DFT results

Cd2Hg3Se8Zn3 [P3m1], on the lattice of Cd2Hg3Zn3S8 by HSE -> calculated VBM–CBM gap 0.98 eV
Ca3Sn2PbS6 [C2/m] by optB86b-vdW (remark: doubtful: the gap is so narrow that the bands may be crossed or inverted) -> calculated VBM–CBM gap 0.05 eV